Computed values

At the r²SCAN level, Ru [R-3m] shows a density of states within about 0.2 eV of the Fermi level of 0.837 states/eV per atom and a mean Fermi velocity of 5.610 10⁵ m/s.
At the LDA level, a (11-20)-oriented surface of BaSbAs [P3m1, No. 156] (film 7.2 angstroms in thickness) shows a density of states within about 0.2 eV of the Fermi level of 0.485 states/eV per atom.
According to optB88-vdW, a (110)-oriented surface of TiRuRhAl [F-43m, No. 216] (film 10.6 angstroms in thickness) has a density of states within about 0.2 eV of the Fermi level of 0.515 states/eV per atom.
According to r²SCAN, a (101)-oriented surface of Nb4WSi3 [I4/mcm, No. 140] (film 4.5 angstroms in thickness) has a density of states within about 0.2 eV of the Fermi level of 0.573 states/eV per atom.
According to r2SCAN+SOC, the (001) surface of Ag4Zn2Ga5 [C2/m] (12.6 Å film) (remark: doubtful) has a density of states within about 0.2 eV of the Fermi level of 0.263 states/eV per atom.
According to LDA, a (100)-oriented surface of Pd4Au5 [I4/mmm, No. 139] (film 8.5 angstroms in thickness) has a density of states within about 0.2 eV of the Fermi level of 0.852 states/eV per atom.
According to r²SCAN, the (10-10) surface of Fe2Si [P-62m] (22.2 Å film) has a density of states within about 0.2 eV of the Fermi level of 0.455 states/eV per atom, a spin polarisation near the Fermi level of -52.96 % and a largest spin moment on one atom of 2.760 μB.
According to GGA-PBEsol, a (010)-oriented surface of TiMo2NbC4 [C2/m, No. 12] (film 6.1 angstroms in thickness) has a density of states within about 0.2 eV of the Fermi level of 0.628 states/eV per atom.
At the GGA-PBEsol level, a (10-10)-oriented surface of Sc4Ru3Ga [R-3m, No. 166] (film 6.5 angstroms in thickness) shows a density of states within about 0.2 eV of the Fermi level of 0.673 states/eV per atom.
According to r²SCAN, Sc2Au4ZnGa [R-3m, No. 166] has a density of states within about 0.2 eV of the Fermi level of 0.441 states/eV per atom.
According to HSE, the (100) surface of TaRuCo2 [I4/mmm] (5.5 Å film) has a density of states within about 0.2 eV of the Fermi level of 0.821 states/eV per atom.
According to optB86b-vdW, a (100)-oriented surface of C49 zirconium disilicide (film 9.2 angstroms in thickness) has a density of states within about 0.2 eV of the Fermi level of 0.552 states/eV per atom.